When the reaction Si2H6 → SiH2(SiH3)* + H* (opening one of the surface's Si-O bonds) on dried amorphous SiO2, with strained, exposed Si and 1.4 free OH per nm² (1.45 nm² cell, gas at 10 Pa) is calculated with transition-state theory on rev-vdW-DF2//r²SCAN+rVV10 (remark: this method missed its lab check on sticking probabilities; a lower, reacted state exists; one patch of a glass that a learned potential made; the slab has a lower form), the Arrhenius activation energy referenced to the adsorbed state at 250 °C is 0.42 eV, the log10 of the surface reaction rate constant relative to the adsorbed state, k in s⁻¹, T = 250 °C is 6.6, the base-10 logarithm of the reverse rate coefficient in s⁻¹ at 250 °C is -1.9 and the lg(r_f / s⁻¹) per site, reverse reaction excluded, T = 250 °C is -1.0.